First-principles data

Formula, Space group, Method, Colour CIELAB (L*), Colour CIELAB (a*), Colour CIELAB (b*), Colour CIELAB (C*)
LaScCu3, "Cmcm, #63", r2SCAN, 81, 5, 20, 20
La3Ni4Ga4, "I-43m, #217", r2SCAN, 79, -1, 5, 5
SrPtGa3, "I4mm, #107", r2SCAN, 87, -2, 9, 9
Ti2Zn2Al, Cmmm, r2SCAN, 77, -1, 3, 3
NiRh4Al5, "P4/mmm, #123", r2SCAN, 73, 2, 4, 4
HoRuB2, "Pnma, #62", r2SCAN, 77, -2, 9, 9
Y4In3Ga, P4/mmm, r2SCAN, 82, 0.00, -2, 2
Zr10Si3Sb3, "P-62m, #189", r2SCAN, 75, 1, 0.00, 1